Simulation summary

1. regular Si-O bond near the interface of SiO2 on the polar faces of 4H-SiC, 0.1 Å into the amorphous SiO2 from interface 1, the Si face, (0001), of 4H-SiC against SiO2, total charge 0, reaction: Si-O + H2O → Si-OH + H-O: DFT (r2SCAN) (remark: one path at one site in one model; the bonds that change differ from those named; more than one step, with one saddle converged; not checked against measurements) apparent activation energy relative to the separated neutral site and gas-phase H2O 2.27 eV
2. O vacancy near the interface of m-HfO2(001) on a-SiO2, 2.2 Å into the amorphous SiO2 from interface 1, total charge 0, reaction: Si-Si + H2O → Si-OH + H-Si: r2SCAN+rVV10 (remark: one path at one site in one model; a route with other bond changes is lower; an end point may not be fully relaxed; may include a change elsewhere in the stack; not checked against measurements) apparent activation energy relative to the separated neutral site and gas-phase H2O 1.06 eV